First-principles data

With LAK with a full core hole on r2SCAN geometries, we obtain for an O atom (of a hydroxyl; neighbours In at 2.11 Å (which has 5 O), In at 2.25 Å (5 O), In at 2.31 Å (6 O); H at 0.989 Å; 0.99 Å from the defect) at interstitial H (charge +1; as a hydroxyl; nearest metals In at 2.5 Å, In at 2.6 Å, Ga at 2.6 Å, In at 2.6 Å and In at 2.7 Å) in amorphous ternary oxide containing indium and gallium in a mole ratio of 2 to 1 (broadened by 1 eV, energy scale aligned to the experimental peak of ZnO) (remark: not checked against measurements; a learned potential made the glass) a σ_peak (O K-edge absorption, 1st of 3 peaks) of 1.08 Mb, an absolute height of the 2nd of 3 peaks in the oxygen K-edge absorption spectrum of 1.43 Mb and an oxygen K-edge X-ray absorption cross section at peak 3 of 3 of 0.76 Mb. With r2SCAN with half a core hole, we obtain for an O atom (neighbours Ga at 1.88 Å (which has 6 O), Ga at 1.92 Å (5 O), Zn at 1.94 Å (4 O), Zn at 2.37 Å (5 O)) in a-In–Ga–Zn–O with cation ratio In:Ga:Zn = 3:2:1 (quenched structure 6, no defects, broadening of 1 eV, energy axis shifted so the ZnO peak matches experiment) (remark: not checked against measurements; a learned potential made the glass) a σ_peak (O K-edge absorption, 1st of 4 peaks) of 1.32 Mb, an absolute height of the 2nd of 4 peaks in the oxygen K-edge absorption spectrum of 1.04 Mb, an oxygen K-edge X-ray absorption cross section at peak 3 of 4 of 0.86 Mb and an O K-edge XAS peak cross-section (peak 4 of 4) of 0.60 Mb. With r2SCAN with half a core hole, we obtain for an O atom (neighbours Ga at 1.82 Å (which has 4 O), Ga at 1.87 Å (4 O), Ga at 2.19 Å (5 O); 2.62 Å from the defect) at an O vacancy (charge +2; the missing O was bonded to 2 Ga and 1 Zn; nearest metals Ga at 1.6 Å, Ga at 2.4 Å, Zn at 2.7 Å, Ga at 3.0 Å and Ga at 3.5 Å) in a-In–Ga–Zn–O with cation ratio In:Ga:Zn = 1:4:1 (broadened by 1 eV, energy scale aligned to the experimental peak of ZnO) (remark: not checked against measurements; a learned potential made the glass; includes a lasting rearrangement of the glass) a σ_peak (O K-edge absorption, 1st of 3 peaks) of 0.96 Mb, an absolute height of the 2nd of 3 peaks in the oxygen K-edge absorption spectrum of 1.15 Mb and an oxygen K-edge X-ray absorption cross section at peak 3 of 3 of 0.83 Mb. Calculations on an O atom (neighbours Ga at 1.87 Å (which has 4 O), Zn at 1.89 Å (3 O), Zn at 2.06 Å (4 O), Zn at 2.12 Å (4 O); 3.26 Å from the defect) at an O vacancy (charge +2; the missing O was bonded to 2 Ga and 2 Zn; nearest metals Zn at 1.8 Å, Zn at 2.5 Å, Ga at 2.5 Å, Ga at 2.6 Å and Zn at 3.5 Å) in InGaZnO4 (amorphous, low density, 5.24 g/cm³) (broadened by 1 eV, energy scale aligned to the experimental peak of ZnO) with r2SCAN with half a core hole (remark: not checked against measurements; a learned potential made the glass; includes a lasting rearrangement of the glass) yield a σ_peak (O K-edge absorption, 1st of 4 peaks) of 1.09 Mb, an absolute height of the 2nd of 4 peaks in the oxygen K-edge absorption spectrum of 1.05 Mb, an oxygen K-edge X-ray absorption cross section at peak 3 of 4 of 0.69 Mb and an O K-edge XAS peak cross-section (peak 4 of 4) of 0.55 Mb.